PBEsol gives a neutral scandium-site vacancy (VSc) (next to 6 N) in trigonal Sc$_3$SnCN (space group P-3m1) (36-atom cell) (remark: doubtful) a mean density of states in a window of roughly ±0.4 eV centred on E$_F$ of 0.340 states/eV per atom. PBEsol+D3(BJ) predicts that a substitutional zinc impurity at the gallium site (ZnGa) (10-fold site) in hexagonal CaAg$_6$Ga$_4$ (space group P-6m2) (12.5% Zn) has a mean density of states in a window of roughly ±0.4 eV centred on E$_F$ of 0.352 states/eV per atom. r2SCAN+D3(BJ)-ATM predicts that an ultrathin sheet of monoclinic TaSn$_2$S$_4$Se$_2$ (space group C2/m) (2 layers) has a WF of 5.4 eV. TM gives neutral gallium on the germanium site (GaGe) in tetragonal Pt$_6$GaGe (space group I-42m) (32-atom cell, from the pure elements) (remark: doubtful: it includes the strain energy of another functional's geometry) an energy of formation of -0.4 eV. HSE06 predicts that a (100) slab of tetragonal ZrTa$_2$N (space group P4/nmm) (9.9 Å film) has a mean density of states in a window of roughly ±0.2 eV centred on E$_F$ of 0.507 states/eV per atom. PBEsol predicts that tetragonal Cu$_2$InAlTe$_4$ (space group I-4) has a lowest q = 0 optical phonon frequency ν$_{opt}$ (minus sign if imaginary) of 52.23 cm⁻¹. PBEsol predicts that cubic Y$_3$ScRh$_4$Te$_4$ (space group P-43m) has a formation energy from the elements of -1.1 eV atom⁻¹. HSE06 gives rhombohedral LaYO$_3$ (space group R-3) a mean atomic volume of 16 A^3/atom. r2SCAN+D3(BJ) predicts that an ultrathin sheet of monoclinic HfSeTe (space group Cm) (2 layers) (remark: doubtful: the gap is so narrow that the bands may be crossed or inverted) has a calculated smallest direct gap of 0.153 eV. r2SCAN+D3(BJ) gives an ultrathin sheet of monoclinic WMoS$_2$Te$_2$ (space group Pm) (1 layer) (remark: doubtful) an E$_{vac}$ − E$_{CBM}$ of 4.7 eV. MS-B86bl gives a substitutional antimony impurity at the silicon site (SbSi) in trigonal Zr$_5$Si$_3$ (space group P-31m) (1 in 18) a mean density of states in a window of roughly ±0.4 eV centred on E$_F$ of 0.512 states/eV per atom. MS-PBEl gives a (110) slab of cubic LaYAgCu (space group F-43m) (12.7 Å film) a mean density of states in a window of roughly ±0.2 eV centred on E$_F$ of 0.878 states/eV per atom. HSE06 gives a substitutional antimony impurity at the zinc site (SbZn) in chalcopyrite-type ZnSiP$_2$ (1 in 10) (remark: doubtful: it includes the strain energy of another functional's geometry) an energy of substitution of 4.1 eV. r2SCAN predicts that a substitutional cobalt impurity at the platinum site (CoPt) (7-fold site) in hexagonal SrPt$_3$Si$_2$ (space group P6$_3$/mmc) (1 in 18) (remark: doubtful) has a mean density of states in a window of roughly ±0.4 eV centred on E$_F$ of 0.422 states/eV per atom. PET-OMAD-S (machine-learned potential) gives a neutral Hg vacancy (site 1 of 2) in CdHg2Zn3S6 (space group P3m1) (48-atom cell, from the pure elements) an energy of formation of 1.9 eV. PBEsol+DMFT predicts that a (10-10) slab of hexagonal Hf$_2$Mn$_3$Ge (space group P6$_3$/mmc) (4.3 Å film) has a calculated electronic band gap of 0.0 eV. PBEsol gives a (110)-oriented film of ZrO$_2$ (about 7 Å thick, with Se for the outermost O) an E$_{vac}$ − E$_{CBM}$ of 4.6 eV. HSE06 gives a neutral oxygen-site vacancy (VO) (site 1 of 2) in tetragonal SrNb$_5$O$_8$ (space group P4/m) (28-atom cell) a mean density of states in a window of roughly ±0.4 eV centred on E$_F$ of 0.155 states/eV per atom. optB86b-vdW predicts that monoclinic Ca$_2$Pd$_2$TeSeO$_{12}$ (space group C2) (remark: doubtful: it includes the strain energy of another functional's geometry) has a formation energy from the elements of -1.5 eV atom⁻¹. MACE-MPA-0 (machine-learned potential) predicts that a substitutional sodium impurity at the aluminum site (NaAl) in tetragonal Pt$_2$CuAl (space group P4/mmm) (1 in 8) has an energy of substitution of 2.4 eV. r2SCAN gives YbNi2Sn (space group Pm-3m) a calculated electronic band gap of 0.0 eV. HSE06 predicts that a (111) slab of cubic Mn$_3$Pt (space group Pm-3m) (6.2 Å film) (remark: doubtful) has a WF of 4.4 eV. LDA predicts that the (100) surface of Cs2PbBrI3 (space group Immm) (8.8 Å film) (remark: doubtful: it includes the strain energy of another functional's geometry) has a specific surface energy of 0.2 J/m². r2SCAN predicts that trigonal SrBi$_2$O$_6$ (space group P-31m) has a 50th-percentile optical transition energy of 7.604 eV.